First-principles data

trigonal CsPbTlBr6(11-20) (space group P312, no. 149) (15.1 Å thick film) was studied in HSEsol+SOC, where its calculated band gap equals 2.26 eV.
2H-tantalum disulphide (space group P63/mmc, no. 194) was studied in M11-L (remark: doubtful: the cell's symmetry or starting geometry may have kept it from a lower structure), where its density of states within about 0.4 eV of the Fermi level equals 0.665 states/eV per atom.
Neutral interstitial B (B(i)) in tetragonal Mg4Au5Al (space group P4/mmm, no. 123) (40-atom supercell, elemental reference states) was studied in PBEsol (remark: doubtful), where its formation energy equals 2.30 eV.
tetragonal Fe3Ni4Ga (space group I4/mmm, no. 139) was studied in PBEsol, where its elastic constant C13 equals 163.6 GPa, its elastic constant C33 equals 302.1 GPa, its elastic constant C44 equals 117.4 GPa, its largest spin moment on one atom equals 2.517 μB, its Poisson's ratio (Hill average) equals 0.308 and its longitudinal speed of sound in a polycrystal equals 5.992 km/s.
Within AM05, monoclinic MgY2Ni9 (space group C2/m, no. 12) (remark: doubtful: the run may have ended in a false, metastable or unconverged electronic or spin state) is found to have a spin polarisation near the Fermi level of -9.80 % and a largest spin moment on one atom of 0.167 μB.
tetragonal Mg2ZrRh (space group P4mm, no. 99) was studied in rMS-RPBEl, where its calculated band gap equals 0.00 eV.
Within HSE06, a neutral Hg interstitial in BeCdHg6Se8 (space group P-42m) (32-atom cell) is found to have a calculated gap between filled and empty levels of 0.112 eV.
hexagonal CaCuSb(11-20) (space group P63/mmc, no. 194) (8.8 Å thick film) was studied in r²SCAN+SOC, where its electron affinity equals 3.03 eV.
A neutral Se interstitial in ZrTi4Se10 (space group P-3m1) (45-atom cell, from the pure elements) was studied in r²SCAN+D3(BJ), where its formation energy equals 1.75 eV.
A neutral In antisite on the Cr site (In(Cr)) in tetragonal CrPd6In (space group P4/mmm, no. 123) (32-atom supercell, elemental reference states) was studied in r2SCAN, where its formation energy equals -1.12 eV.
Within PBEsol, hexagonal Mg3PdGa2Al3(10-10) (space group P-62m, no. 189) (11.9 Å thick film) is found to have a surface energy of 1.06 J/m².
Within PET-OMAD-S (machine-learned potential), an As dopant on a Ge site (As(Ge)) in tetragonal Ru4GeSi3 (space group P4/mmm, no. 123) (site fraction 1/4) is found to have a substitution energy of 0.84 eV.
Bi substituting for Se (next to 1 Au and 3 Ni) in AuNi5Se8 (space group I-4m2) (1 in 16) was studied in r²SCAN+SOC, where its density of states within about 0.4 eV of the Fermi level equals 0.580 states/eV per atom.
A S dopant on an O site (S(O)) (next to 6 Sr) in cubic Sr3CaO4 (space group Pm-3m, no. 221) (site fraction 1/16) was studied in HSE06 (remark: doubtful: it includes the strain energy of another functional's geometry), where its substitution energy equals 2.79 eV.
A neutral In vacancy (V(In)) in tetragonal Ni9In2Sb (space group P4/mmm, no. 123) (48-site supercell) was studied in SOGGA, where its density of states within about 0.4 eV of the Fermi level equals 1.127 states/eV per atom, its spin polarisation near the Fermi level equals -21.71 %, its net spin moment of the cell equals 5.96 μB and its largest spin moment on one atom equals 0.401 μB.
A vanadium dopant on a Si site in wurtzite-stannite Cu2CdSiS4 (site fraction 1/4) was studied in revPBE0 (remark: doubtful), where its calculated widest gap near the Fermi level equals 1.971 eV. Measurements on undoped Cu2CdSiS4 (wurtz-stannite, Pmn21) find a band gap of 2.45 eV (300 K, indirect).
Within r2SCAN, tetragonal diiron silicide(101) (space group P4/mmm, no. 123) (10.5 Å thick film) is found to have a magnetic moment of 1.17 μB per atom.
Within N12, a Zr dopant on a W site (Zr(W)) in tetragonal WCoPt2 (space group I4/mmm, no. 139) (site fraction 1/9) is found to have a density of states within about 0.4 eV of the Fermi level of 1.026 states/eV per atom, a spin polarisation near the Fermi level of -23.37 %, a net spin moment of the cell of 4.703 μB and a largest spin moment on one atom of 0.917 μB.
Within r2SCAN, orthorhombic Ca2Ag3AlSn4 (space group C222, no. 21) is found to have a lattice constant a of 6.245 Å, a lattice constant b of 6.281 Å and a lattice constant c of 12.33 Å.
Within GAM, hexagonal PtZn2Al (space group P63/mmc, no. 194) is found to have a density of states within about 0.4 eV of the Fermi level of 0.244 states/eV per atom.
rhombohedral Al5InPAs5 (space group R3, no. 146) was studied in r2SCAN, where its electron effective mass equals 0.32 electron masses.
Within PBEsol, monoclinic Ag2CuIn4 (space group C2/m, no. 12) is found to have a formation energy of -0.02 eV per atom.
monoclinic InGaNb2O8 (space group P2, no. 3) was studied in OFR2, where its volume equals 11.3 Å³ per atom.
A neutral Si vacancy (V(Si)) in monoclinic Mg2GeSiO6 (space group P21/c, no. 14) (40-site supercell) was studied in DD-RSH-CAM, where its calculated gap between filled and empty levels equals 3.614 eV, its net spin moment of the cell equals 4 μB and its largest spin moment on one atom equals 0.779 μB.